First-principles data

Compound; Symmetry; Functional; Result
Sc2ON; C2/c; r²SCAN; "reflectance (450 nm) 4 %; reflectance (550 nm) 70 %; reflectance (633 nm) 83 %; reflectance (650 nm) 85 %"
Ca2Au3Sn; Pmm2; r²SCAN; "unscreened plasma energy of free electrons 4.96 eV; least unscreened plasma energy over polarisations 4.65 eV; lowest plasmon 10.81 eV; sunlight absorbed by an opaque piece 38 %; daylight through a 10 nm film 33 %; width of hyperbolic range 0.00 eV"